Simulation summary

Calculations on hexagonal LiAl3 [#194] with r²SCAN yield a shear modulus of 38 GPa and an elastic modulus of 95 GPa.
With r²SCAN, we obtain for tetragonal GdLuAl2 [#123] a shear modulus of 38 GPa and an elastic modulus of 95 GPa.
With r²SCAN, we obtain for LaVRu4Ge3 [I4mm] a shear modulus of 85 GPa and an elastic modulus of 218 GPa.
With r²SCAN, we obtain for tetragonal YPO4 [#88] a shear modulus of 76 GPa and an elastic modulus of 198 GPa.
With r²SCAN, we obtain for orthorhombic ScCoIr2B2 [#65] a shear modulus of 141.4 GPa and an elastic modulus of 360 GPa.
Calculations on monoclinic Ag2PbCdS4 [#7] with r2SCAN+rVV10 yield a shear modulus of 11 GPa and an elastic modulus of 32 GPa.
Calculations on CaMnSi2O6 [C2/c] with r2SCAN+U yield a shear modulus of 58 GPa and an elastic modulus of 146 GPa.
Calculations on tetragonal CaSc2ON2 [#139] with r²SCAN yield a shear modulus of 127 GPa and an elastic modulus of 304 GPa.
With r2SCAN+rVV10, we obtain for orthorhombic NdTaO4 [#36] a shear modulus of 70 GPa and an elastic modulus of 181 GPa.
With r²SCAN, we obtain for cubic Zr3Pd4Cd [#229] a shear modulus of 16 GPa and an elastic modulus of 46 GPa.
Calculations on Hf3Pb [R3m] with r²SCAN yield a shear modulus of 38 GPa and an elastic modulus of 102 GPa.
Calculations on orthorhombic Li2FeN2 [#72] with r2SCAN+rVV10 yield a shear modulus of 53 GPa and an elastic modulus of 132 GPa.
Calculations on tetragonal Ta5Ni4Os3 [#123] with r²SCAN yield a shear modulus of 99 GPa and an elastic modulus of 265 GPa.
With r2SCAN+rVV10, we obtain for orthorhombic Tl2Hg3Ge2Se8 [#16] a shear modulus of 14 GPa and an elastic modulus of 37 GPa.
With r²SCAN, we obtain for hexagonal RbAuTe [#194] a shear modulus of 16 GPa and an elastic modulus of 40 GPa.
With r2SCAN+rVV10, we obtain for orthorhombic GdCu2 [#74] a shear modulus of 22 GPa and an elastic modulus of 61 GPa.
With r2SCAN+U, we obtain for rhombohedral AlCr(BO3)2 [#148] a shear modulus of 139.7 GPa and an elastic modulus of 346 GPa.
With r2SCAN+rVV10, we obtain for tetragonal Sm3Mg2N5S2 [#129] a shear modulus of 34 GPa and an elastic modulus of 82 GPa.
With GGA-PBE, we obtain for cubic LaZn2 [#227] a shear modulus of 32 GPa and an elastic modulus of 80 GPa.
With r²SCAN, we obtain for W3B [Pnma] (no spin) a shear modulus of 147 GPa and an elastic modulus of 383 GPa.
Calculations on Ba2ThP2S [P-3m1] with r2SCAN+rVV10 yield a shear modulus of 36 GPa and an elastic modulus of 91 GPa.
With r²SCAN, we obtain for LaIrGe [I41md] a shear modulus of 28 GPa and an elastic modulus of 77 GPa.
Calculations on TiNb2O3 [P4/mmm] with r2SCAN+U yield a shear modulus of 146 GPa and an elastic modulus of 367 GPa.
Calculations on monoclinic HgSb2Se4 [#12] with r2SCAN+rVV10 yield a shear modulus of 11 GPa and an elastic modulus of 30 GPa.
Calculations on SrZnF4 [I41/a] with r2SCAN+rVV10 yield a shear modulus of 17 GPa and an elastic modulus of 47 GPa.
With r²SCAN, we obtain for TiPdSi [Pnma] a shear modulus of 94 GPa and an elastic modulus of 241 GPa.
Calculations on tetragonal KInTe2 [#140] with r²SCAN yield a shear modulus of 12 GPa and an elastic modulus of 29 GPa.
Calculations on AlB2-type NbB2 [P6/mmm] with GGA-PBE yield a shear modulus of 203 GPa and an elastic modulus of 494 GPa. In experiments on it, the Young's modulus is 630 GPa.
Calculations on orthorhombic WCuB [#63] with GGA-PBE yield a shear modulus of 115 GPa and an elastic modulus of 296 GPa.
Calculations on orthorhombic Au2PbP2 [#63] with r2SCAN+rVV10 yield a shear modulus of 31 GPa and an elastic modulus of 85 GPa.
Calculations on orthorhombic Li3TaS4 [#31] with r²SCAN yield a shear modulus of 9 GPa and an elastic modulus of 23 GPa.
With GGA-PBE, we obtain for hexagonal Zr5Ga3 [#193] a shear modulus of 50 GPa and an elastic modulus of 131 GPa.